Relaxed structures from a DFT study of Sc on Ag's site at the 1/2⟨110⟩ edge dislocation in Ag (Fm-3m)

They can include metastable forms and reference structures, such as a clean host or a free molecule. Learned potentials proposed many of the starting structures, and made any amorphous part.

The defect in the dipole's cell (Ag743Sc), relaxed in PBEsol with the first 500 atoms held:
744
Lattice="44.7243 0 0 0.0742 28.0606 2.4825 0 0 9.93" pbc="T T T"
Ag 2.851 1.278 0.74
Ag 17.828 1.309 0.727
Ag 5.831 1.37 0.713
Ag 8.823 1.406 0.7
Ag 11.834 1.407 0.698
Ag 14.84 1.382 0.706
Ag 26.768 0.944 0.816
Ag 29.738 0.881 0.825
Ag 32.713 0.858 0.827
Ag 35.686 0.871 0.828
Ag 38.652 0.923 0.821
Ag 41.619 1.02 0.801
Ag 23.794 1.052 0.793
Ag 44.594 1.149 0.772
Ag 20.813 1.187 0.76
Ag 2.205 8.219 0.763
Ag 18.615 8.267 0.823
Ag 4.942 8.344 0.886
Ag 15.89 8.344 0.969
Ag 7.666 8.354 1.034
Ag 10.408 8.318 1.119
Ag 13.159 8.323 1.093
Ag 7.291 3.689 1.427
Ag 10.323 3.689 1.405
Ag 13.361 3.683 1.412
Ag 16.388 3.652 1.448
Ag 22.384 3.413 1.539
Ag 1.283 3.509 1.516
Ag 19.396 3.549 1.497
Ag 4.277 3.631 1.471
Ag 36.99 10.206 1.524
Ag 39.812 10.262 1.542
Ag 28.304 3.215 1.581
Ag 31.247 3.175 1.585
Ag 34.188 3.17 1.587
Ag 37.128 3.201 1.586
Ag 25.353 3.294 1.567
Ag 40.073 3.27 1.574
Ag 43.03 3.377 1.551
Ag 42.62 10.367 1.566
Ag 0.684 10.513 1.605
Ag 39.712 17.345 1.584
Ag 3.462 10.659 1.667
Ag 6.243 10.733 1.748
Ag 17.342 10.686 1.708
Ag 42.49 17.479 1.653
Ag 0.55 17.631 1.697
Ag 3.353 17.748 1.724
Ag 6.171 17.817 1.743
Ag 14.646 17.824 1.748
Ag 9.02 10.729 1.817
Ag 11.79 10.718 1.832
Ag 14.562 10.723 1.789
Ag 8.997 17.844 1.758
Ag 11.822 17.844 1.761
Ag 8.808 5.973 2.09
Ag 11.844 5.965 2.076
Ag 14.892 5.957 2.115
Ag 17.975 5.896 2.209
Ag 5.738 5.956 2.161
Ag 41.464 5.625 2.344
Ag 23.972 5.651 2.331
Ag 44.409 5.737 2.311
Ag 21.005 5.773 2.288
Ag 2.676 5.865 2.253
Ag 29.819 5.511 2.363
Ag 32.726 5.492 2.366
Ag 35.631 5.503 2.367
Ag 38.542 5.545 2.361
Ag 26.904 5.562 2.354
Ag 38.371 12.588 2.378
Ag 41.173 12.672 2.41
Ag 43.964 12.809 2.443
Ag 7.437 27.154 2.445
Ag 10.408 27.176 2.444
Ag 13.383 27.163 2.445
Ag 2.026 12.96 2.481
Ag 4.818 13.067 2.527
Ag 40.976 19.775 2.482
Ag 40.269 26.726 2.541
Ag 43.249 26.849 2.509
Ag 1.503 26.981 2.479
Ag 19.326 27.015 2.471
Ag 4.472 27.089 2.455
Ag 16.354 27.112 2.452
Ag 7.614 13.105 2.576
Ag 10.404 13.104 2.605
Ag 13.193 13.098 2.594
Ag 15.985 13.076 2.55
Ag 43.745 19.926 2.555
Ag 1.839 20.052 2.575
Ag 4.688 20.14 2.578
Ag 7.549 20.188 2.581
Ag 10.413 20.203 2.584
Ag 13.275 20.193 2.583
Ag 34.289 26.625 2.573
Ag 37.287 26.649 2.564
Ag 1.36 1.215 3.238
Ag 4.34 1.331 3.207
Ag 19.32 1.252 3.226
Ag 7.325 1.394 3.187
Ag 10.328 1.41 3.181
Ag 13.339 1.399 3.183
Ag 16.335 1.353 3.197
Ag 34.17 7.833 3.171
Ag 37.033 7.854 3.174
Ag 39.893 7.911 3.177
Ag 42.737 8.008 3.181
Ag 0.821 8.142 3.21
Ag 39.749 14.986 3.238
Ag 28.253 0.907 3.305
Ag 31.225 0.865 3.309
Ag 34.2 0.86 3.31
Ag 37.169 0.891 3.308
Ag 25.282 0.993 3.289
Ag 40.134 0.966 3.295
Ag 22.304 1.118 3.26
Ag 43.105 1.082 3.269
Ag 19.987 8.192 3.252
Ag 3.578 8.291 3.299
Ag 42.539 15.107 3.282
Ag 0.601 15.26 3.319
Ag 17.251 8.322 3.375
Ag 6.304 8.363 3.445
Ag 3.395 15.386 3.351
Ag 6.198 15.457 3.383
Ag 9.004 15.478 3.409
Ag 11.808 15.476 3.415
Ag 14.612 15.46 3.395
Ag 0.195 22.325 3.434
Ag 3.134 22.431 3.405
Ag 6.052 22.502 3.391
Ag 8.961 22.537 3.387
Ag 11.866 22.54 3.388
Ag 14.774 22.515 3.392
Ag 14.527 8.338 3.522
Ag 41.941 22.197 3.485
Ag 9.034 8.334 3.572
Ag 11.785 8.315 3.603
Ag 38.895 22.092 3.571
Ag 5.781 3.67 3.93
Ag 8.806 3.692 3.894
Ag 11.843 3.686 3.887
Ag 14.876 3.675 3.91
Ag 23.871 3.349 4.037
Ag 41.549 3.32 4.047
Ag 44.516 3.442 4.017
Ag 20.892 3.481 4.002
Ag 2.778 3.575 3.977
Ag 17.894 3.609 3.955
Ag 38.402 10.228 4.015
Ag 41.218 10.309 4.035
Ag 26.83 3.249 4.058
Ag 29.776 3.19 4.066
Ag 32.718 3.168 4.068
Ag 35.658 3.181 4.069
Ag 38.599 3.23 4.064
Ag 44.016 10.436 4.065
Ag 2.073 10.59 4.115
Ag 41.101 17.405 4.104
Ag 4.852 10.708 4.189
Ag 15.952 10.715 4.233
Ag 43.88 17.557 4.16
Ag 1.949 17.695 4.195
Ag 4.76 17.789 4.216
Ag 7.584 17.835 4.234
Ag 10.41 17.846 4.244
Ag 13.234 17.837 4.239
Ag 43.327 24.556 4.23
Ag 1.575 24.684 4.197
Ag 4.529 24.784 4.176
Ag 7.472 24.844 4.168
Ag 16.298 24.805 4.175
Ag 10.412 24.866 4.168
Ag 13.353 24.854 4.169
Ag 7.633 10.738 4.27
Ag 10.406 10.721 4.314
Ag 13.175 10.72 4.3
Ag 37.328 24.352 4.319
Ag 40.337 24.427 4.273
Ag 16.433 5.937 4.64
Ag 7.278 5.972 4.6
Ag 10.327 5.968 4.559
Ag 13.363 5.963 4.571
Ag 19.499 5.839 4.736
Ag 4.199 5.92 4.693
Ag 28.363 5.532 4.842
Ag 31.273 5.498 4.847
Ag 34.178 5.494 4.849
Ag 37.086 5.52 4.848
Ag 25.441 5.602 4.827
Ag 40.001 5.581 4.837
Ag 22.495 5.708 4.795
Ag 42.932 5.678 4.812
Ag 1.173 5.801 4.769
Ag 39.773 12.623 4.877
Ag 42.57 12.736 4.909
Ag 0.633 12.886 4.944
Ag 39.609 19.711 4.902
Ag 2.988 27.04 4.948
Ag 5.954 27.127 4.931
Ag 14.869 27.143 4.93
Ag 17.839 27.069 4.942
Ag 8.922 27.17 4.926
Ag 11.896 27.174 4.927
Ag 3.421 13.022 4.986
Ag 6.216 13.094 5.035
Ag 42.354 19.851 5.01
Ag 38.779 26.68 5.037
Ag 41.759 26.784 5.008
Ag 44.739 26.916 4.976
Ag 20.815 26.952 4.968
Ag 9.01 13.107 5.078
Ag 11.798 13.101 5.087
Ag 14.588 13.092 5.058
Ag 0.425 19.994 5.052
Ag 3.261 20.101 5.06
Ag 6.118 20.168 5.062
Ag 8.981 20.199 5.065
Ag 11.844 20.201 5.067
Ag 14.705 20.178 5.064
Ag 35.791 26.632 5.053
Ag 44.594 1.149 5.736
Ag 20.813 1.187 5.725
Ag 2.851 1.278 5.705
Ag 17.828 1.309 5.692
Ag 5.831 1.37 5.678
Ag 8.823 1.406 5.665
Ag 11.834 1.407 5.663
Ag 14.84 1.382 5.671
Ag 35.602 7.84 5.655
Ag 38.464 7.878 5.658
Ag 41.318 7.954 5.66
Ag 44.147 8.07 5.673
Ag 2.206 8.219 5.728
Ag 41.145 15.039 5.744
Ag 26.768 0.944 5.781
Ag 29.738 0.881 5.79
Ag 32.713 0.858 5.792
Ag 35.686 0.87 5.793
Ag 38.651 0.923 5.786
Ag 41.619 1.02 5.766
Ag 23.794 1.052 5.758
Ag 18.615 8.267 5.788
Ag 43.932 15.184 5.784
Ag 1.997 15.329 5.818
Ag 4.796 15.429 5.849
Ag 4.942 8.344 5.851
Ag 15.89 8.344 5.934
Ag 7.601 15.472 5.88
Ag 10.407 15.479 5.898
Ag 13.21 15.471 5.89
Ag 43.437 22.262 5.939
Ag 1.668 22.382 5.9
Ag 4.594 22.471 5.879
Ag 7.507 22.523 5.871
Ag 10.414 22.542 5.87
Ag 13.32 22.531 5.872
Ag 16.231 22.489 5.879
Ag 7.666 8.354 5.999
Ag 40.428 22.137 6.005
Ag 10.408 8.318 6.084
Ag 13.159 8.323 6.058
Ag 4.277 3.631 6.436
Ag 7.291 3.689 6.392
Ag 10.324 3.689 6.37
Ag 13.361 3.683 6.378
Ag 16.388 3.652 6.413
Ag 28.304 3.215 6.546
Ag 25.353 3.294 6.532
Ag 40.073 3.27 6.54
Ag 22.384 3.413 6.504
Ag 43.03 3.377 6.516
Ag 1.283 3.509 6.481
Ag 19.396 3.549 6.462
Ag 36.99 10.206 6.489
Ag 39.812 10.262 6.507
Ag 42.62 10.367 6.531
Ag 39.712 17.345 6.549
Ag 31.247 3.175 6.55
Ag 34.188 3.17 6.552
Ag 37.128 3.201 6.55
Ag 0.684 10.512 6.57
Ag 3.462 10.659 6.632
Ag 42.49 17.479 6.618
Ag 8.942 24.859 6.65
Ag 6.243 10.733 6.713
Ag 17.343 10.687 6.673
Ag 0.55 17.631 6.662
Ag 3.353 17.748 6.689
Ag 6.171 17.817 6.708
Ag 8.997 17.844 6.723
Ag 11.822 17.844 6.725
Ag 14.646 17.824 6.713
Ag 41.834 24.489 6.733
Ag 0.092 24.622 6.695
Ag 3.054 24.738 6.667
Ag 6.001 24.819 6.653
Ag 14.825 24.834 6.654
Ag 17.773 24.765 6.664
Ag 11.883 24.864 6.651
Ag 9.02 10.73 6.781
Ag 11.79 10.718 6.797
Ag 14.563 10.723 6.754
Ag 38.835 24.379 6.779
Ag 11.843 5.965 7.041
Ag 5.738 5.956 7.126
Ag 8.807 5.973 7.055
Ag 14.893 5.957 7.08
Ag 2.676 5.865 7.218
Ag 17.974 5.896 7.174
Ag 29.819 5.511 7.328
Ag 32.726 5.492 7.331
Ag 35.631 5.503 7.332
Ag 38.542 5.546 7.326
Ag 26.904 5.562 7.319
Ag 41.464 5.625 7.309
Ag 23.972 5.651 7.296
Ag 44.409 5.737 7.276
Ag 21.005 5.773 7.252
Ag 38.371 12.589 7.343
Ag 41.173 12.673 7.375
Ag 43.964 12.809 7.408
Ag 2.026 12.96 7.446
Ag 40.976 19.775 7.447
Ag 1.503 26.981 7.444
Ag 19.326 27.015 7.436
Ag 4.472 27.089 7.42
Ag 16.354 27.112 7.416
Ag 7.437 27.154 7.41
Ag 10.408 27.176 7.409
Ag 13.383 27.163 7.411
Ag 4.818 13.067 7.492
Ag 7.614 13.105 7.541
Ag 15.985 13.076 7.515
Ag 43.745 19.926 7.52
Ag 1.839 20.052 7.54
Ag 4.688 20.14 7.543
Ag 7.549 20.188 7.546
Ag 10.413 20.203 7.549
Ag 13.275 20.193 7.548
Ag 34.289 26.625 7.538
Ag 37.287 26.649 7.529
Ag 40.269 26.726 7.506
Ag 43.249 26.849 7.474
Ag 10.404 13.104 7.57
Ag 13.192 13.098 7.559
Ag 10.327 1.41 8.146
Ag 13.339 1.398 8.148
Ag 34.17 7.833 8.136
Ag 37.033 7.854 8.139
Ag 39.893 7.911 8.141
Ag 42.737 8.008 8.146
Ag 22.304 1.118 8.225
Ag 43.105 1.082 8.234
Ag 1.36 1.215 8.203
Ag 4.34 1.331 8.172
Ag 19.32 1.252 8.191
Ag 7.325 1.394 8.152
Ag 16.335 1.353 8.162
Ag 0.821 8.142 8.175
Ag 19.987 8.192 8.217
Ag 39.749 14.986 8.203
Ag 42.539 15.107 8.247
Ag 28.253 0.907 8.27
Ag 31.225 0.865 8.274
Ag 34.2 0.86 8.275
Ag 37.169 0.891 8.273
Ag 25.282 0.993 8.254
Ag 40.134 0.966 8.26
Ag 3.578 8.291 8.264
Ag 17.251 8.322 8.34
Ag 0.601 15.26 8.284
Ag 3.395 15.386 8.316
Ag 6.198 15.457 8.348
Ag 6.304 8.363 8.41
Ag 9.004 15.478 8.374
Ag 11.808 15.476 8.38
Ag 14.612 15.46 8.36
Ag 41.941 22.198 8.45
Ag 0.196 22.325 8.399
Ag 3.134 22.43 8.37
Ag 6.052 22.502 8.356
Ag 8.961 22.537 8.352
Ag 11.866 22.54 8.353
Ag 14.774 22.515 8.357
Ag 9.034 8.333 8.537
Ag 14.527 8.338 8.487
Ag 38.895 22.092 8.536
Ag 11.785 8.315 8.568
Ag 2.778 3.575 8.942
Ag 17.894 3.609 8.92
Ag 5.782 3.67 8.895
Ag 8.805 3.692 8.86
Ag 11.843 3.686 8.852
Ag 14.877 3.675 8.874
Ag 26.83 3.249 9.023
Ag 29.776 3.19 9.031
Ag 32.718 3.168 9.033
Ag 35.658 3.181 9.034
Ag 38.599 3.23 9.029
Ag 23.871 3.349 9.002
Ag 41.55 3.319 9.012
Ag 44.516 3.442 8.982
Ag 20.893 3.481 8.967
Ag 38.402 10.228 8.98
Ag 41.218 10.309 9
Ag 44.016 10.436 9.03
Ag 2.073 10.59 9.08
Ag 41.101 17.405 9.068
Ag 43.88 17.557 9.124
Ag 4.529 24.783 9.141
Ag 7.472 24.844 9.133
Ag 16.298 24.805 9.14
Ag 10.413 24.866 9.133
Ag 13.353 24.854 9.134
Ag 4.852 10.708 9.154
Ag 7.633 10.737 9.235
Ag 15.952 10.715 9.198
Ag 1.949 17.695 9.159
Ag 4.761 17.789 9.18
Ag 7.584 17.835 9.198
Ag 10.41 17.847 9.208
Ag 13.234 17.837 9.203
Ag 40.337 24.427 9.238
Ag 43.327 24.556 9.195
Ag 1.575 24.684 9.162
Ag 10.405 10.721 9.279
Ag 13.175 10.721 9.265
Ag 37.328 24.352 9.284
Ag 10.328 5.968 9.524
Ag 13.363 5.963 9.535
Ag 16.434 5.937 9.606
Ag 7.278 5.973 9.566
Ag 1.173 5.801 9.734
Ag 19.5 5.839 9.701
Ag 4.199 5.92 9.658
Ag 28.363 5.532 9.807
Ag 31.273 5.498 9.812
Ag 34.178 5.494 9.814
Ag 37.086 5.52 9.813
Ag 25.441 5.602 9.792
Ag 40.001 5.581 9.802
Ag 22.495 5.708 9.76
Ag 42.932 5.678 9.777
Ag 39.773 12.623 9.842
Ag 42.57 12.736 9.874
Ag 0.633 12.886 9.909
Ag 39.609 19.711 9.866
Ag 44.739 26.916 9.94
Ag 2.988 27.04 9.912
Ag 20.815 26.952 9.932
Ag 5.954 27.127 9.895
Ag 14.869 27.143 9.894
Ag 17.839 27.069 9.906
Ag 8.921 27.17 9.89
Ag 11.896 27.174 9.892
Ag 3.421 13.022 9.951
Ag 6.216 13.094 10
Ag 9.01 13.106 10.043
Ag 14.588 13.092 10.023
Ag 42.354 19.851 9.974
Ag 0.425 19.994 10.016
Ag 3.261 20.101 10.024
Ag 6.118 20.168 10.026
Ag 8.981 20.199 10.029
Ag 11.844 20.201 10.031
Ag 14.705 20.178 10.028
Ag 35.791 26.632 10.017
Ag 38.779 26.68 10.001
Ag 41.759 26.784 9.972
Ag 11.798 13.101 10.052
Ag 35.602 7.84 10.62
Ag 38.464 7.878 10.623
Ag 41.318 7.954 10.625
Ag 44.147 8.07 10.638
Ag 41.145 15.039 10.708
Ag 43.932 15.184 10.748
Ag 1.997 15.329 10.782
Ag 4.796 15.429 10.813
Ag 7.601 15.472 10.844
Ag 4.595 22.471 10.843
Ag 7.507 22.523 10.835
Ag 10.414 22.542 10.834
Ag 13.32 22.531 10.836
Ag 16.231 22.489 10.843
Ag 10.406 15.479 10.862
Ag 13.21 15.471 10.854
Ag 43.437 22.262 10.903
Ag 1.668 22.382 10.864
Ag 40.428 22.137 10.969
Ag 3.054 24.739 11.631
Ag 6.002 24.819 11.617
Ag 14.825 24.834 11.618
Ag 17.773 24.765 11.628
Ag 8.943 24.859 11.614
Ag 11.883 24.864 11.615
Ag 38.835 24.379 11.743
Ag 41.834 24.489 11.697
Ag 0.092 24.622 11.659
Ag 21.37 8.112 0.733
Ag 28.517 10.221 1.53
Ag 31.339 10.192 1.513
Ag 34.164 10.189 1.512
Ag 25.702 10.288 1.554
Ag 22.903 10.406 1.585
Ag 20.121 10.562 1.634
Ag 25.825 17.378 1.594
Ag 23.044 17.518 1.643
Ag 20.263 17.665 1.698
Ag 17.462 17.769 1.724
Ag 30.03 19.699 2.21
Ag 32.778 19.721 2.151
Ag 35.523 19.693 2.205
Ag 32.759 12.558 2.337
Ag 35.565 12.558 2.349
Ag 27.299 19.7 2.337
Ag 38.249 19.675 2.345
Ag 27.154 12.598 2.396
Ag 29.957 12.569 2.353
Ag 24.357 12.707 2.42
Ag 21.568 12.854 2.455
Ag 18.779 12.995 2.498
Ag 24.565 19.812 2.479
Ag 25.291 26.758 2.535
Ag 22.303 26.888 2.504
Ag 21.795 19.961 2.551
Ag 18.98 20.081 2.573
Ag 16.133 20.156 2.579
Ag 31.279 26.631 2.572
Ag 28.278 26.67 2.559
Ag 31.308 7.836 3.17
Ag 25.595 7.933 3.178
Ag 28.447 7.867 3.173
Ag 22.768 8.041 3.195
Ag 28.582 14.948 3.195
Ag 31.374 14.935 3.153
Ag 34.163 14.928 3.151
Ag 36.955 14.932 3.188
Ag 25.787 15.013 3.243
Ag 22.997 15.145 3.284
Ag 20.208 15.295 3.321
Ag 17.413 15.406 3.359
Ag 20.63 22.359 3.433
Ag 17.692 22.455 3.404
Ag 23.61 22.232 3.486
Ag 26.662 22.115 3.576
Ag 29.737 22.072 3.651
Ag 32.779 22.069 3.678
Ag 35.818 22.061 3.654
Ag 32.774 17.315 3.922
Ag 35.545 17.3 3.949
Ag 27.108 10.241 4.027
Ag 29.928 10.202 4.002
Ag 32.751 10.19 3.992
Ag 35.578 10.193 3.999
Ag 24.3 10.339 4.05
Ag 27.222 17.332 4.026
Ag 30.016 17.31 3.958
Ag 38.322 17.309 4.025
Ag 21.511 10.483 4.088
Ag 24.425 17.438 4.097
Ag 18.732 10.633 4.15
Ag 21.658 17.593 4.158
Ag 18.864 17.723 4.193
Ag 16.055 17.801 4.22
Ag 22.226 24.589 4.227
Ag 19.252 24.716 4.193
Ag 31.262 24.349 4.345
Ag 34.3 24.343 4.347
Ag 28.233 24.377 4.312
Ag 25.219 24.459 4.269
Ag 31.398 19.714 4.647
Ag 34.151 19.712 4.646
Ag 28.659 19.693 4.75
Ag 31.36 12.56 4.825
Ag 34.164 12.554 4.821
Ag 36.969 12.567 4.845
Ag 36.887 19.674 4.751
Ag 28.556 12.585 4.852
Ag 25.754 12.651 4.886
Ag 22.959 12.774 4.92
Ag 25.935 19.735 4.894
Ag 20.173 12.928 4.957
Ag 17.382 13.044 5.006
Ag 23.19 19.883 5.006
Ag 20.395 20.026 5.049
Ag 26.783 26.703 5.033
Ag 23.798 26.817 5.002
Ag 17.559 20.123 5.058
Ag 29.776 26.645 5.051
Ag 32.784 26.625 5.055
Ag 32.772 14.929 5.629
Ag 35.559 14.926 5.648
Ag 29.876 7.846 5.654
Ag 32.741 7.829 5.651
Ag 27.019 7.891 5.661
Ag 24.178 7.98 5.667
Ag 21.369 8.11 5.697
Ag 29.982 14.936 5.65
Ag 38.353 14.95 5.695
Ag 27.184 14.974 5.704
Ag 24.387 15.068 5.744
Ag 21.6 15.221 5.784
Ag 18.811 15.358 5.823
Ag 16.012 15.439 5.86
Ag 22.117 22.294 5.937
Ag 19.158 22.411 5.899
Ag 25.129 22.166 6.005
Ag 28.209 22.101 6.091
Ag 37.354 22.066 6.1
Ag 31.261 22.068 6.153
Ag 34.295 22.064 6.157
Ag 31.395 17.312 6.421
Ag 34.16 17.309 6.407
Ag 28.517 10.22 6.493
Ag 31.343 10.184 6.476
Ag 34.165 10.188 6.476
Ag 25.702 10.287 6.517
Ag 22.899 10.396 6.547
Ag 28.618 17.315 6.459
Ag 36.932 17.296 6.466
Ag 25.821 17.371 6.533
Ag 20.121 10.562 6.599
Ag 23.043 17.512 6.62
Ag 20.262 17.663 6.656
Ag 17.462 17.768 6.69
Ag 23.722 24.52 6.728
Ag 20.737 24.655 6.689
Ag 32.781 24.346 6.832
Ag 35.816 24.342 6.818
Ag 26.724 24.403 6.776
Ag 29.749 24.36 6.816
Ag 32.774 19.719 7.113
Ag 30.024 19.704 7.173
Ag 35.523 19.691 7.169
Ag 29.965 12.553 7.314
Ag 32.763 12.555 7.303
Ag 35.565 12.558 7.314
Ag 27.296 19.716 7.302
Ag 38.248 19.675 7.309
Ag 27.154 12.604 7.352
Ag 24.348 12.688 7.381
Ag 21.566 12.851 7.421
Ag 24.568 19.8 7.445
Ag 18.779 12.996 7.463
Ag 21.799 19.96 7.515
Ag 18.979 20.08 7.537
Ag 16.133 20.156 7.544
Ag 31.279 26.631 7.538
Ag 28.276 26.668 7.526
Ag 25.291 26.754 7.5
Ag 22.306 26.883 7.467
Ag 31.308 7.836 8.136
Ag 25.595 7.933 8.144
Ag 28.447 7.867 8.138
Ag 31.378 14.931 8.115
Ag 34.164 14.927 8.118
Ag 22.768 8.041 8.161
Ag 28.59 14.936 8.15
Ag 36.954 14.931 8.152
Ag 25.779 15 8.2
Ag 22.994 15.141 8.246
Ag 20.209 15.296 8.288
Ag 17.414 15.406 8.323
Ag 23.614 22.23 8.449
Ag 20.632 22.358 8.396
Ag 17.692 22.455 8.369
Ag 26.664 22.124 8.537
Ag 29.741 22.084 8.613
Ag 32.775 22.067 8.644
Ag 35.819 22.06 8.618
Ag 30.021 17.312 8.916
Ag 32.799 17.314 8.887
Ag 35.555 17.3 8.915
Ag 27.108 10.246 8.989
Ag 29.927 10.202 8.968
Ag 32.752 10.187 8.958
Ag 35.578 10.193 8.964
Ag 24.3 10.34 9.015
Sc 27.221 17.341 8.991
Ag 38.327 17.309 8.99
Ag 21.51 10.481 9.054
Ag 18.732 10.633 9.116
Ag 24.418 17.438 9.069
Ag 21.633 17.595 9.123
Ag 18.854 17.723 9.159
Ag 16.05 17.802 9.185
Ag 25.22 24.458 9.234
Ag 22.225 24.59 9.189
Ag 19.253 24.715 9.157
Ag 34.299 24.342 9.311
Ag 28.233 24.375 9.282
Ag 31.266 24.352 9.313
Ag 31.404 19.713 9.613
Ag 34.153 19.711 9.609
Ag 28.671 19.707 9.724
Ag 36.887 19.674 9.717
Ag 28.556 12.581 9.817
Ag 31.359 12.56 9.789
Ag 34.163 12.554 9.789
Ag 36.969 12.567 9.809
Ag 25.754 12.648 9.852
Ag 22.961 12.776 9.885
Ag 20.174 12.929 9.925
Ag 25.927 19.762 9.868
Ag 17.383 13.045 9.971
Ag 23.184 19.885 9.973
Ag 20.392 20.026 10.012
Ag 17.56 20.124 10.025
Ag 29.775 26.644 10.016
Ag 32.786 26.626 10.021
Ag 26.783 26.704 9.998
Ag 23.799 26.817 9.966
Ag 29.876 7.849 10.619
Ag 32.739 7.832 10.617
Ag 27.019 7.894 10.624
Ag 24.178 7.983 10.632
Ag 29.977 14.941 10.613
Ag 32.768 14.931 10.595
Ag 35.56 14.926 10.614
Ag 38.353 14.949 10.66
Ag 27.185 14.961 10.67
Ag 24.395 15.075 10.708
Ag 21.605 15.223 10.751
Ag 16.012 15.439 10.825
Ag 18.811 15.359 10.788
Ag 22.116 22.297 10.902
Ag 19.159 22.411 10.863
Ag 25.117 22.19 10.981
Ag 28.197 22.099 11.069
Ag 31.256 22.069 11.118
Ag 34.295 22.065 11.119
Ag 37.354 22.067 11.066
Ag 28.621 17.313 11.449
Ag 31.396 17.316 11.372
Ag 34.161 17.309 11.379
Ag 36.933 17.296 11.43
Ag 26.723 24.409 11.746
Ag 23.713 24.532 11.697
Ag 20.737 24.655 11.654
Ag 32.781 24.345 11.798
Ag 35.817 24.342 11.784
Ag 29.747 24.357 11.783
